InGa2Al3N6 in P31m, #157
functional: r2SCAN+D3(BJ)
ω_max(Γ) of the simulation cell: 731.3 cm⁻¹
alloy formation enthalpy from the P3m1 parent compounds GaAlN2 and InAlN2: -8.912 meV/atom